{"formula": "SiCl2 adsorbed on bare Si(100), with buckled dimers (p(2×2))", "case": "coverage 0.85 per nm², intact", "xc": "r2SCAN+rVV10", "remark": "at best metastable, as a reacted form is lower in r2SCAN+rVV10", "E_def(surface) [eV]": 0.48, "E(adsorbate in adsorbed geometry) − E(relaxed free adsorbate) [eV]": 0.08, "interaction energy between the deformed adsorbate and the deformed surface [eV]": -3.24, "non-local dispersion part of the adsorption energy [eV]": -0.22, "ΔZPVE upon adsorption [eV]": 0.05, "top harmonic vibrational wavenumber of the adsorbate [cm-1]": 591}
{"formula": "gas-phase reaction MoOCl4 + SiH3OH → Mo(OSiH3)(OH)Cl4", "case": "second reactant: a molecular model of a lone silanol, in its smallest model; surface modeled: silica", "xc": "ωB97X-D3(BJ)", "Hirshfeld stockholder charge of the first reactant's molybdenum atom [e]": 0.82, "bond distance d(H–O) (reactant 2, reacting bond) [Å]": 0.96, "Mayer bond index for the H-O bond that reacts in the second reactant": 0.94}
{"formula": "AlCl3 adsorbed on fluorinated monoclinic HfO2(-111), with 18.3 F per nm²", "case": "coverage 0.76 per nm², intact", "xc": "ωB97M-V//r2SCAN+rVV10", "remark": "not checked against measurements; the surface is metastable, as it has a lower form; a bond of the surface opens", "binding energy relative to ½ Al2Cl6 (negative = more stable than ½ Al2Cl6) [eV]": -0.99}
{"formula": "gaseous MoCl(CO)3", "case": "name: tricarbonylchloromolybdenum", "xc": "binary-encounter-Bethe (BEB) theory on Hartree-Fock orbitals with an ωB97M-V threshold", "remark": "not checked against measurements; Hartree-Fock's electronic state may differ from DFT's", "maximum total EI cross section [Å²]": 15.0, "electron kinetic energy at the ionisation cross-section peak (E_peak) [eV]": 86}
{"formula": "a-Ga-Zn-O (cation ratio Ga:Zn = 2:1)", "case": "H on metal at an O vacancy holding one H (charge -1; with two electrons trapped on metals)", "xc": "HSE06 on r2SCAN geometries", "remark": "such values missed their lab check, which had only other elements; a learned potential made the glass; some sites include a lasting rearrangement of the glass; most sites are probably less stable than at charge +1", "²H quadrupole coupling e²qQ/h (C_Q), average magnitude over 6 sites [MHz]": 0.070, "lowest absolute value of C_Q(²H) across 6 sites [MHz]": 0.052, "largest absolute ²H quadrupole coupling constant C_Q among 6 sites [MHz]": 0.093, "SD (1σ) of abs(C_Q) for ²H over 6 sites [MHz]": 0.015}
{"formula": "gaseous Ga(EtCp)3", "xc": "PBE0-D3(BJ)", "permanent dipole moment [D]": 0.31, "energy of the highest-lying occupied molecular orbital [eV]": -5.98, "theoretical energy difference between the LUMO and the HOMO [eV]": 5.28, "E_ZPVE [kJ/mol]": 1100.0, "molar entropy under standard conditions of pressure, 298 K [J/(mol K)]": 674, "calculated harmonic wavenumber of the strongest IR absorption band [cm-1]": 849}
{"formula": "ligand exchange reaction [In(H2O)6]³⁺ + C7H5N2⁻ → [In(C7H6N2)(OH)(H2O)4]²⁺ + H2O in water", "case": "ligand, in any protonation state: benzimidazole", "xc": "PBE0-D3(BJ)/SMD//B3LYP-D4 with no outer waters", "remark": "the same calculation in ωB97M-V/SMD missed its lab check; the method's mean absolute error on like measurements is 8.8 log units", "binding constant expressed as log10 K at 25 °C": 21.5}
{"formula": "HfZrO4", "sg": "Pc", "case": "Al on Hf's site, polar orthorhombic phase, Hf and Zr in alternate (001) planes, charge -1", "xc": "DFT-r2SCAN", "remark": "such values missed their lab check, which had only other elements", "initial-state shift in Zr 3d core-electron binding energy (ΔCEBE) from its perfect-crystal value, for a single atom 3.2 Å from the defect center [eV]": -0.20, "ΔE_B(Zr 3d) relative to the perfect crystal (initial state, mean of 2 atoms 3.4 Å from the defect centre) [eV]": -0.15, "initial-state shift in Zr 3d core-electron binding energy (ΔCEBE) from its perfect-crystal value, for a single atom 3.5 Å from the defect center [eV]": -0.19, "initial-state shift in Zr 3d core-electron binding energy (ΔCEBE) from its perfect-crystal value, for a single atom 4.1 Å from the defect center [eV]": -0.35}
{"formula": "CCHC(C)CO* dissociation into CCHCC* and CO* on Ru(10-11)", "xc": "r2SCAN+rVV10//rev-vdW-DF2", "remark": "the same calculation in rev-vdW-DF2 missed its lab check", "E_a from the adsorbed reactant [eV]": 0.56}
{"formula": "bare Pt(111) versus amorphous SiO2 with 4.1 OH per nm²", "case": "initial uptake of dimethylbis(methylcyclopentadienyl)hafnium with no inhibitor, precursor at 10 Pa", "xc": "transition-state theory on r2SCAN+rVV10 (no better than guessing on published processes)", "remark": "this method missed its lab check on sticking probabilities; first steps on ideal surfaces, not a film's selectivity; one patch of a glass that a learned potential made; the slab has a lower form; this approach missed its lab check on selectivity; uptake on Pt(111) may be too high", "log10 of the ratio of the uptake rate on Pt(111) to that on SiO2 at 150 °C": 0.7, "log10 of the ratio of the uptake rate on Pt(111) to that on SiO2 at 250 °C": 1.7, "log10 of the ratio of the uptake rate on Pt(111) to that on SiO2 at 350 °C": 2.4}
{"formula": "a-TiO2 with a surface OH coverage of 4.1 per nm²", "case": "reaction aniline → aniline* (which only swaps a proton with the surface), 1.46 nm² cell, gas at 10 Pa", "xc": "transition-state theory on rev-vdW-DF2//r2SCAN+rVV10", "remark": "this method missed its lab check on sticking probabilities; one patch of a glass that a learned potential made; other bonds change too; the product can fall back, so it assumes a further step that takes 1 s; the saddle may be that of another motion; the step only swaps a proton, and leaves the molecule whole; with estimated vibrations", "log10 of the net rate per site in s⁻¹ at 150 °C, ignoring competing reactions": -2.2, "log10 of the net rate per site in s⁻¹ at 250 °C, ignoring competing reactions": -4.1, "log10 of the net rate per site in s⁻¹ at 350 °C, ignoring competing reactions": -5.7, "log10 of the net rate per site in s⁻¹ at 450 °C, ignoring competing reactions": -6.8}
{"formula": "alpha-Al2O3", "sg": "R-3c", "case": "interstitial H, charge +1, no free-carrier scattering, 1e20 defects/cm³, averaged over directions", "xc": "PBEsol (partly with r2SCAN force constants) + T-matrix and Boltzmann transport", "remark": "the same calculation in r2SCAN missed its lab check on dopants that give free carriers; the defect's scattering is probably a little low", "reduction in lattice thermal conductivity at 300 K [%]": 7.7, "extra thermal resistivity at T = 300 K [m K/kW]": 2.3}
{"formula": "decomposition of adsorbed CCCC to adsorbed CCC and adsorbed atomic carbon on the Rh(111) surface", "xc": "rev-vdW-DF2", "remark": "this method missed its lab check", "E_a from the adsorbed reactant [eV]": 1.21}
{"formula": "gas-phase ligand exchange between BCl3 and SiH4 to form BHCl2 and SiH3Cl", "xc": "transition-state theory with Eckart tunneling on r2SCAN-D4//ωB97X-D3(BJ)", "remark": "not checked against measurements", "decadic logarithm of the reaction rate constant in cm³ per molecule per second at 100 °C in the high-pressure limit": -26.4, "decadic logarithm of the reaction rate constant in cm³ per molecule per second at 200 °C in the high-pressure limit": -23.5, "decadic logarithm of the reaction rate constant in cm³ per molecule per second at 300 °C in the high-pressure limit": -21.6, "decadic logarithm of the reaction rate constant in cm³ per molecule per second at 400 °C in the high-pressure limit": -20.2}
{"formula": "the gas-phase ion-pair formation e⁻ + SiF2(NH2)2 → SiF2(NH2)⁺ + NH2⁻ + e⁻", "xc": "B2GP-PLYP-D3(BJ)//ωB97X-D3(BJ)", "remark": "not checked against measurements", "thermodynamic threshold energy at 0 K [eV]": 11.85}
{"formula": "Ti(0001) bearing 5.1 terrace Cl per nm²", "case": "etch step *TiCl + *Cl → TiCl2(g) (the Ti is an adatom, and takes Cl from the terrace), 1.19 nm² cell", "xc": "transition-state theory on rev-vdW-DF2//r2SCAN+rVV10", "remark": "not checked against measurements; its electronic state is in doubt; r2SCAN+rVV10's magnetism here may be an artefact; the products lie above the transition state; the saddle may be that of another motion", "base-10 logarithm of the rate constant over the barrier, in s⁻¹, at 25 °C": 9.8, "base-10 logarithm of the rate constant over the barrier, in s⁻¹, at 250 °C": 10.9, "base-10 logarithm of the rate constant over the barrier, in s⁻¹, at 600 °C": 11.5}
{"formula": "N out-diffusion at the Si-terminated tetragonal MoSi2(112) surface", "case": "1.2 N atoms/nm², from its most stable site up to 2.15 Å deep to that on the surface", "xc": "r2SCAN+rVV10 on rescaled rev-vdW-DF2 geometries", "remark": "not checked against measurements", "overall barrier height excluding zero-point energy [eV]": 0.41}
{"formula": "reaction MoH(EtCp)2* → Mo(EtCp)2* + H* on Mo(110)", "xc": "harmonic transition-state theory on optB88-vdW//rev-vdW-DF2", "remark": "the same calculation in rev-vdW-DF2 missed its lab check on barriers", "lg(k_fwd/s⁻¹) at 200 °C": 12.5, "lg(k_fwd/s⁻¹) at 300 °C": 12.6, "lg(k_fwd/s⁻¹) at 400 °C": 12.7, "log10 of the backward rate constant in site⁻¹ s⁻¹ at 300 °C and unit coverages": 10.4}
{"formula": "cyclo[C(CH3)CH2CH2CH2CH2]* on Ir(211)", "xc": "rev-vdW-DF2", "remark": "this method missed its lab check", "formation energy ΔE_f with respect to gaseous CH4 and H2 [eV]": 3.22}
{"formula": "gas-phase reaction ZnCl(StBu) → ZnCl(SH) + Me2C=CH2", "xc": "transition-state theory on r2SCAN-D4//PBE0-D3(BJ)", "remark": "not checked against measurements", "log10 k_uni (s⁻¹) in the high-pressure limit at 200 °C": -6.4, "log10 k_uni (s⁻¹) in the high-pressure limit at 300 °C": -2.7, "log10 k_uni (s⁻¹) in the high-pressure limit at 400 °C": -0.1}
{"formula": "bare Cu(100)", "case": "ordered monolayer of the carboxylic acid C5H10O2 (R-COOH → RCOO* + ½ H2, R = butyl), 4.51 molecules per nm², 2 per cell", "xc": "optB88-vdW on rev-vdW-DF2 geometries", "remark": "not checked against measurements", "per-molecule reaction energy ΔE_r (from the uncoated surface and gaseous reactant, ΔE_r < 0 favorable) [eV]": -1.43}
{"formula": "one excess Ru atom in hydrogenated a-SiN at 20 at.% H", "case": "mean over cells' lowest sites", "xc": "DD-PBE0 on r2SCAN geometries", "remark": "not checked against measurements; the glass is a bond-switching model", "E(2+/+) - E_VBM [eV]": 2.04, "E(+/0) - E_VBM [eV]": 2.54, "acceptor ionization energy (0/-) [eV]": 3.62}
{"formula": "indium antimonide-I", "case": "point defect Ru_In", "xc": "DD-RSH-CAM", "remark": "an unsure finite-size correction; spin-orbit coupling matters here, and is left out; less sure for a partly filled d or f shell; this method missed its lab check", "E(+/0) - E_VBM [eV]": 0.14, "donor ionization energy (+/0) [eV]": 0.29}
{"formula": "amorphous In-Ga-Zn-O (In:Ga:Zn = 1:2:1)", "case": "Zn atom (bonded to 4 O at 1.92 to 2.05 Å), defect-free, quenched sample 4", "xc": "DFT-r2SCAN", "remark": "such values missed their lab check; a learned potential made the glass", "QCC C_Q for Zn-67 [MHz]": -20.6, "quadrupolar asymmetry": 0.83}